Simulation summary

clean Ir(111) single-crystal surface, ordered monolayer of the sulfonic acid C18H38O3S (R-SO3H → RSO3* + ½ H2, R = octadecyl), surface density 3.93 molecules per nm², 1 in each cell by optB88-vdW on rev-vdW-DF2 geometries (remark: not checked against measurements; noisy by about 0.05 eV) => surface work function prior to functionalisation 5.77 eV
bare (110) surface of RuAl, ordered monolayer of the phosphonic acid C6H7O3P (R-PO(OH)2 → RPO3H* + ½ H2, R = phenyl), surface density 3.99 molecules per nm², 2 in each cell by optB88-vdW on rev-vdW-DF2 geometries (remark: not checked against measurements; r2SCAN+rVV10's magnetism here may be an artefact; noisy by about 0.05 eV) => surface work function prior to functionalisation 4.92 eV
bare Pt(111), ordered monolayer of the carboxylic acid C7H6O2 (R-COOH → RCOO* + ½ H2, R = phenyl), 3.75 molecules per nm², 1 per cell by optB88-vdW on rev-vdW-DF2 geometries (remark: not checked against measurements; noisy by about 0.05 eV) => surface work function prior to functionalisation 6.00 eV
clean Cu(110) single-crystal surface, ordered monolayer of the thiol C18H38S (R-SH → RS* + ½ H2, R = octadecyl), surface density 4.46 molecules per nm², 2 in each cell by BEEF-vdW on rev-vdW-DF2 geometries (remark: not checked against measurements) => surface work function prior to functionalisation 4.65 eV
bare Al(111), ordered monolayer of the thiol C6H5F9S (R-SH → RS* + ½ H2, R = 1H,1H,2H,2H-perfluorohexyl), 3.63 molecules per nm², 1 per cell by rev-vdW-DF2 (remark: not checked against measurements) => surface work function prior to functionalisation 4.25 eV
bare NiAl(110), ordered monolayer of the carboxylic acid C13H26O2 (R-COOH → RCOO* + ½ H2, R = dodecyl), 4.33 molecules per nm², 1 per cell by optB88-vdW on rev-vdW-DF2 geometries (remark: not checked against measurements; noisy by about 0.05 eV) => surface work function prior to functionalisation 4.92 eV